Calculated properties

According to RPBE on rescaled PBEsol geometries, the (221) surface of CoSi2 (fluorite structure, unreconstructed, terrace ending in a whole Si-Co-Si layer, vicinal to (111), second lowest-energy edge termination in PBEsol at midway chemical potentials, whose least coordinated atom is Si with 4 neighbours, with 1 more Si atom per period than the crystal and its terraces would have) (remark: not checked against measurements) has a surface energy σ (chemical potentials midway between the pure elements' limits) of 1.7 J/m^2.

At the r2SCAN on r2SCAN+rVV10 geometries level, an unsupported 6-cation-layer slab model of the (11-20) surface of α-Al2O3 (corundum, R-3c) (5 adsorbed H2O per face per 36 Å² surface unit cell, indices based on a 4.8 × 4.8 × 13.0 Å unit cell) (remark: the same calculation in r2SCAN+rVV10 missed its lab check) shows a surface energy σ (mean of both faces, relative to the crystal and free H2O at 0 K) of -0.7 J/m^2 and a ΔE_ads per H2O vs. the bare slab (exothermic if negative) of -1.348 eV.

According to r2SCAN+rVV10, a self-supporting (101)-cut sheet of tetragonal anatase (I41/amd) TiO2 made up of 4 layers of cations (2×1 cell, with 2 × (O replaced by 2 F) on each face per 39 Å² cell) (remark: not checked against measurements) has a surface energy σ (mean of both faces, relative to the crystal and free HF and H2O at 0 K) of -0.5 J/m^2, a ΔE_rxn per O exchanged for 2 F (clean-slab reference, HF consumed, H2O formed, negative if favored) of -1.582 eV, an absolute difference in E_vac between the top and bottom surfaces of 0.00 eV and an IE shift vs. bare film (from bulk E_v, avg. of both faces) of 1.80 eV.

According to r2SCAN+rVV10//rev-vdW-DF2, the (103) surface of Al3Ti (space group I4/mmm) (outer planes as cut: Ti/Al/Al/Al at depths of 0.0/0.6/1.1/1.7 Å, axes: 3.8 × 3.8 × 8.6 Å) (remark: not checked against measurements) has a surface energy σ (at mid-range chemical potentials) of 2.8 J/m^2.

At the r2SCAN+rVV10 level, a free-standing (100) film of 7 cation layers cut from antipolar orthorhombic (Pbca) ZrO2 (indexed on a 10.1 × 5.3 × 5.1 Å cell, bare) (remark: not checked against measurements) shows a surface energy σ (mean of both faces) of 2.2 J/m^2, a total energy relative to the bulk m-phase (P21/c) of 542.6 meV per cation, an energy of the parent bulk crystal relative to the bulk monoclinic (P21/c) phase of 21.0 meV per cation and an absolute difference in E_vac between the top and bottom surfaces of 0.12 eV.

At the r2SCAN+rVV10 on rescaled PBEsol geometries level, the (354) surface of cubic Ir (space group Fm-3m, no. 225) (non-reconstructed, misoriented from the (111) plane) (remark: not checked against measurements) shows a surface energy σ of 3.3 J/m^2.

According to LDA on r2SCAN+rVV10 geometries, a free-standing (111) film of 5 cation layers cut from polar orthorhombic (Pca21) HfO2 (polar axis c, with 2 H2O taken up on each face and 1 × (H⁺ taken off on the positive face and H⁺ added on the negative face) per 45 Å² cell) (remark: not checked against measurements) has a surface energy σ (mean of both faces, relative to the crystal and free H2O at 0 K) of 0.2 J/m^2, a formation energy relative to monoclinic P21/c bulk and gas-phase H2O at 0 K of 118.6 meV per cation, an energy of the parent bulk crystal relative to the bulk monoclinic (P21/c) phase of 48.6 meV per cation and a total adsorption energy E_ads of H2O per cell, referenced to the clean film (negative = exothermic) of -7.957 eV.

At the rev-vdW-DF2 level, the (201) surface of monoclinic CuAl (space group C2/m, no. 12) (outer planes as cut: Cu2/Cu/AlCu/Al at depths of 0.0/0.1/0.7/0.8 Å, axes: 12.1 × 4.1 × 6.9 Å) (remark: not checked against measurements) shows a surface energy σ (at mid-range chemical potentials) of 1.9 J/m^2, a surface energy σ (Al-poor limit) of 1.9 J/m^2 and a surface energy σ (Al-rich limit) of 2.0 J/m^2.

According to r2SCAN+rVV10, an m-Hf0.5Zr0.5O2 (010) slab in vacuum (P21/c, 6 cation layers) (alternating Hf and Zr planes, 2 NH3 adsorbed per 27 Å² cell on each surface) (remark: not checked against measurements) has a surface energy σ (mean of both faces, relative to the crystal and free NH3 at 0 K) of 0.7 J/m^2, a formation energy relative to monoclinic P21/c bulk and gas-phase NH3 at 0 K of 195.6 meV per cation and a ΔE_ads per NH3 vs. the bare slab (exothermic if negative) of -0.812 eV.

At the RPBE//rev-vdW-DF2 level, the (211) surface of cubic NiSi2 (space group Fm-3m, no. 225) (remark: not checked against measurements) shows a surface energy σ of 1.1 J/m^2.

According to r2SCAN+rVV10, a free-standing α-PbO2-type (Pbcn) GeO2(110) slab with 4 cation layers (pristine surface, indexed using lattice parameters 4.3, 5.3 and 4.8 Å) (remark: not checked against measurements) has a surface energy σ (mean of both faces) of 1.7 J/m^2, a formation energy from the bulk rutile polymorph (P42/mnm) of 534.3 meV per cation, a total energy of the uncleaved crystal relative to that of bulk rutile (space group P42/mnm) of 99.7 meV per cation and an absolute difference in E_vac between the top and bottom surfaces of 0.01 eV.

According to r2SCAN+rVV10//rev-vdW-DF2, the (100) surface of orthorhombic PtSi (space group Pnma, no. 62) (outer planes as cut: Pt/Pt/Si/Si at depths of 0.0/0.1/1.0/1.9 Å, axes: 5.7 × 3.6 × 6.0 Å) (remark: not checked against measurements) has a surface energy σ (at mid-range chemical potentials) of 2.2 J/m^2.

At the rev-vdW-DF2 level, the (310) surface of cubic CoSi (space group P2_13, no. 198) (outer planes as cut: Co/Si/Si/Co at depths of 0.0/0.1/0.3/0.5 Å) (remark: not checked against measurements) shows a surface energy σ of 2.3 J/m^2.

At the r2SCAN on r2SCAN+rVV10 geometries level, an unsupported w-AlN(0001) film (P6_3mc, 10 cation layers) (2×2 supercell, 3 F⁻ adsorbed on the positive surface and as many H⁺ on the negative surface per 33 Å² cell) (remark: not checked against measurements) shows a surface energy σ (mean of both faces, relative to the crystal and free HF at 0 K) of -0.1 J/m^2, a total energy referenced to the bulk P63mc wurtzite crystal and isolated HF molecules (T = 0 K) of -8.4 meV per cation and a HF adsorption energy per pair of charges placed on the faces, relative to the clean slab (negative if exothermic) of -5.628 eV.

According to r2SCAN+rVV10 on rescaled PBEsol geometries, the (111) surface of Rh (space group Fm-3m) (unreconstructed) (remark: not checked against measurements) has a surface energy σ of 2.6 J/m^2.

At the optB88-vdW//rev-vdW-DF2 level, the (201) surface of orthorhombic TiSi (space group Pnma, no. 62) (outer planes as cut: TiSi/Ti/Ti/TiSi at depths of 0.0/0.6/0.7/1.3 Å, axes: 6.5 × 3.6 × 5.0 Å) (remark: not checked against measurements) shows a surface energy σ (at mid-range chemical potentials) of 2.8 J/m^2.

At the LDA on rescaled PBEsol geometries level, the (112) surface of Al3Sc (L12 structure, unreconstructed, vicinal to (111), lowest-energy edge termination in PBEsol at midway chemical potentials, whose least coordinated atom is Sc with 7 neighbours, with 0.33 more Sc atoms per period than the crystal and its terraces would have) (remark: not checked against measurements) shows a surface energy σ (chemical potentials midway between the pure elements' limits) of 1.6 J/m^2.

At the r2SCAN on r2SCAN+rVV10 geometries level, an unsupported 5-cation-layer slab model of the (0001) surface of α-Ga2O3 (corundum, R-3c) (pristine surface, indexed using lattice parameters 5.0, 5.0 and 13.4 Å) (remark: not checked against measurements) shows a surface energy σ (mean of both faces) of 1.3 J/m^2, an energy relative to the bulk β (C2/m) phase of 369.4 meV per cation, an energy of the crystal that it was cut from relative to the bulk β (C2/m) phase of 28.6 meV per cation and an absolute difference in E_vac between the top and bottom surfaces of 0.00 eV.

According to optB88-vdW//rev-vdW-DF2, the (101) surface of tetragonal CuAl2 (space group I4/mcm, no. 140) (outer planes as cut: Al/Al/Cu/Al at depths of 0.0/1.2/1.5/1.9 Å, axes: 6.0 × 6.0 × 4.9 Å) (remark: not checked against measurements) has a surface energy σ (at mid-range chemical potentials) of 1.1 J/m^2.

According to RPBE//rev-vdW-DF2, the (10-12) surface of TaSi2 (space group P6422) (outer planes as cut: Si/Si2/Si/TaSi at depths of 0.0/0.5/0.9/1.3 Å) (remark: not checked against measurements) has a surface energy σ (at mid-range chemical potentials) of 1.8 J/m^2.

At the r2SCAN+rVV10//rev-vdW-DF2 level, the (011) surface of orthorhombic RhSi (space group Pnma, no. 62) (outer planes as cut: Si2/Rh2/Rh2/Si2 at depths of 0.0/0.7/1.0/1.7 Å, axes: 5.6 × 3.1 × 6.4 Å) (remark: not checked against measurements) shows a surface energy σ of 1.9 J/m^2.

According to RPBE//rev-vdW-DF2, the (100) surface of Mo5Si3 (space group I4/mcm) (outer planes as cut: Mo2/Mo2/Si2/Mo2 at depths of 0.0/0.5/1.0/1.9 Å, axes: 9.7 × 9.7 × 4.9 Å) (remark: not checked against measurements) has a surface energy σ (at mid-range chemical potentials) of 2.8 J/m^2.

At the r2SCAN on r2SCAN+rVV10 geometries level, the 8-cation-layer free-standing (100) slab of NaCl-type GaN (Fm-3m) (unpassivated) (remark: not checked against measurements) shows a surface energy σ (mean of both faces) of 1.1 J/m^2, an excess energy over wurtzite bulk (P63mc) of 1081.1 meV per cation, an energy of the crystal that it was cut from relative to the bulk wurtzite (P63mc) phase of 929.5 meV per cation and an absolute difference in E_vac between the top and bottom surfaces of 0.00 eV.